Simulation summary

HfO$_{2}$/SiO$_{2}$ on Si$_{0.5}$Ge$_{0.5}$(001) pseudomorphically strained to Si, mean line of the regular Si atoms inside the Si0.5Ge0.5 in a stack by HSE06 ΔSCF (remark: one small model of the interface; the alloy is an ordered stand-in) -> E$_{B}$(Si 2p) vs. Si$_{0.5}$Ge$_{0.5}$ VBM, calibrated on one measured line 99.69 eV
silicon-I, Os interstitial (Os$_\text{i}$), charge -1, spin 1/2, about D2d symmetry, nucleus: Os with 10 Si at 2.46 to 2.71 Å, part of the defect and with the most spin by HSE06 hybrid DFT (remark: transition-metal guests' couplings missed their lab check; much of the isotropic part may be the PAW potential's error; the PAW potential made test molecules' isotropic parts too large; the orbital term is left out, and may be large; the isotropic part lacks core polarization; in a test radical the isotropic part was over 25% off the all-electron value) -> ¹⁸⁹Os A-tensor principal component of least magnitude -118 MHz, intermediate-magnitude principal value of the ¹⁸⁹Os hyperfine tensor -118 MHz, largest-magnitude principal value of the ¹⁸⁹Os hyperfine tensor -206 MHz
pre-reaction complex of the gas-phase protolysis PtCl2(CO)2 + CH3CH(CH3)OH → Pt(CH3CH(CH3)O)Cl(CO)2 + HCl, singlet by PBE0-D3(BJ)//ωB97X-D3(BJ) (remark: not checked against measurements) -> ΔH_298 with respect to the isolated reactants -27.6 kJ mol⁻¹
polar Pca2₁ ZrO$_{2}$ containing Ga on 12.5% of cation sites together with compensating O-site vacancies on 3.12% of O sites, zero stress, one Zr$_{28}$Ga$_{4}$O$_{62}$ special quasirandom structure (SQS) by GGA-PBEsol (remark: not checked against measurements; the polar phase is strongly distorted) -> unit-cell edge length a 5.249 angstrom, b 5.036 angstrom, unit-cell dimension along the c axis 5.068 angstrom
SiO$_{2}$/Si$_{0.75}$Ge$_{0.25}$(001) stack with the Si$_{0.75}$Ge$_{0.25}$ coherently strained to silicon, Si atom (bonded to 3 Si at 2.36 to 2.38 Å and 1 Ge at 2.38 Å; 2.6 Å from the defect's centre; 3.2 Å into the Si0.75Ge0.25 from the interface) at interstitial H (charge -1; 3.4 Å into the Si0.75Ge0.25 from the interface) in a stack by r²SCAN ΔSCF on HSE06 geometries (remark: atoms' shifts narrowly missed their lab check; one small model of the interface; the alloy is an ordered stand-in; the frozen core made Si's shifts 12% too large in test molecules) -> Si 2p CLS vs. the mean BE in the defect-free Si$_{0.75}$Ge$_{0.25}$ interior -0.37 eV
In on Se's site in free-standing monolayer 2H-MoSe2 by rev-vdW-DF2 (remark: such values missed their lab check) -> (1+/0) level relative to the valence band maximum 0.41 eV, (1+/0) level's depth below the conduction band minimum 1.09 eV, absolute (+1/0) transition level (vacuum level = 0) -5.13 eV, (0/1-) level relative to the valence band maximum 1.28 eV, (0/1-) level's depth below the conduction band minimum 0.21 eV, absolute (0/-1) transition level (vacuum level = 0) -4.25 eV
gas-phase ligand-exchange reaction MoI$_{4}$ + Si$_{2}$H$_{6}$ → MoHI$_{3}$ + SiH$_{3}$SiH$_{2}$I by ωB97X-D3(BJ) -> d(Mo–H) of the new bond in the first product 1.65 angstrom, Mayer bond order of the first product's new molybdenum–hydrogen bond 0.97, Hirshfeld partial charge on the Mo atom of the first product 0.36 e, Si-I distance (new bond, second product) 2.43 angstrom, Mayer bond order of the new Si-I bond in the second product 1.12, Hirshfeld charge of the reaction-site Si atom in the second product 0.19 e
PCl3 adsorbed on bare RuAl(110), coverage 1.00 per nm², reacted: split into P (on Al and Ru) and 3 × Cl (on Al and Ru), 3 P-Cl bonds opened by rev-vdW-DF2 (remark: the same calculation in r2SCAN+rVV10 missed its lab check; other products may be lower) -> reactive chemisorption energy, gas-phase reference (negative = exothermic) -5.79 eV